Calculated properties

Sn₅Se₆ in C2/m was studied in OFR2, where its N(E) within ~0.4 eV of E_F equals 0.412 states/eV per atom.

Sc₄GeSe₃ in P2/c was studied in LDA, where its N(E) within ~0.4 eV of E_F equals 0.452 states/eV per atom.

Within OFR2, HfNbF6 in P4/mmm (P4/mmm order with 33% unlike pairs) is found to have a N(E) within ~0.4 eV of E_F of 0.677 states/eV per atom and an energy relative to the Fm3̄m ordering of 11.25 meV atom⁻¹.

Within SOGGA, Zn₃La₄ in R3̄ is found to have a N(E) within ~0.4 eV of E_F of 1.081 states/eV per atom.

Within WC, Ga₂Rh₂ZrHfMg₂ in Fmm2 is found to have a N(E) within ~0.4 eV of E_F of 0.483 states/eV per atom.

Hf2Nb2WC5 in R3m (at 3 GPa) was studied in GGA-PBEsol, where its N(E) within ~0.4 eV of E_F equals 0.290 states/eV per atom.

Si₇C₅Ge₂ in R3m (at 1 GPa) was studied in GFN1-xTB (tight binding), where its N(E) within ~0.4 eV of E_F equals 0.291 states/eV per atom.

Within r²SCAN, RhIrBaO₆ in P312 is found to have a N(E) within ~0.4 eV of E_F of 0.553 states/eV per atom.

Zn₃Mn₂Hf in P4/mmm was studied in HSE, where its N(E) within ~0.4 eV of E_F equals 0.391 states/eV per atom and its maximum atom-resolved spin moment equals 4.420 Bohr magnetons.

1T-vanadium ditelluride in P3̄m1 (no spin) was studied in LDA, where its N(E) within ~0.4 eV of E_F equals 0.762 states/eV per atom and its energy difference E − E_FM (reference initialized as FM) equals 0.00 meV per V atom.

Al₆Au₅Ag₃ in Amm2 (at 5 GPa) was studied in MVS (remark: doubtful), where its N(E) within ~0.4 eV of E_F equals 0.185 states/eV per atom.

Mg₂Ni₃Y₃N₂ in R3̄m was studied in GGA-PBEsol, where its N(E) within ~0.4 eV of E_F equals 0.562 states/eV per atom.